{"formula": "BeMg2S2Se", "sg": "P3m1", "xc": "MACE-MPA-0 (machine-learned potential)", "lowest optical phonon at the zone centre (negative if imaginary) [cm⁻¹]": 46.04}
{"formula": "SnSi4Ge5", "sg": "R3m", "xc": "PET-OMat-S (machine-learned potential)", "lowest optical phonon at the zone centre (negative if imaginary) [cm⁻¹]": 40.20}